First-principles data

Q: What does HSE06 give for CaSe2 [Pa-3, #205]?
A: The calculated E_g^dir is 3.16 eV.

Task: estimate the PBEsol result for the (001) surface of LiNbB4 [Immm].
Answer: surface energy γ 2.9 J/m^2

Task: estimate the Boltzmann equation in the hybrid HSE06 result for Be2PtS3 [P-4m2] (temperature: 300).
Answer: orientationally averaged κ_ph at T = 300 K from the BTE with HSE06 force constants 56.38 W/(m K), LTC in the most thermally resistive direction at 300 K from the phonon Boltzmann equation at the HSE06 level 15.80 W/(m K), max/min LTC anisotropy at 300 K (DFT-HSE06 + BTE) 4.85, HSE06 mean relative line width of the phonon modes at 300 K from the Peierls-Boltzmann equation 0.30 % and relative coherence contribution to the lattice thermal conductivity at 300 K (BTE, HSE06) 0.17 %

Task: estimate the PBEsol result for NbB4 [P63/mmc, #194].
Answer: volume 9 Å^3/atom

Task: estimate the r2SCAN+rVV10 result for TlSbAsO6 [P312, #149].
Answer: E_form -1.3 eV/atom

Task: estimate the Boltzmann transport with scattering in proportion to the density of states (r2SCAN's bands fitted to HSE06's, with spin-orbit coupling) result for InAlSb2 [I-42d] (temperature: 300, bands: hse06, doping: 19).
Answer: n-type Seebeck coefficient S (10¹⁹ cm⁻³, 300 K, DOS-proportional scattering) 17 μV/K and p-type Seebeck coefficient S (10¹⁹ cm⁻³, 300 K, DOS-proportional scattering) 173 μV/K

Task: estimate the r2SCAN result for the (10-10) surface of D019 ZrNi3 [P63/mmc] (no spin).
Answer: work function Φ 3.9 eV

Task: estimate the r2SCAN result for Ba3Au4Ga4 [Immm, #71].
Answer: E_form -0.7 eV/atom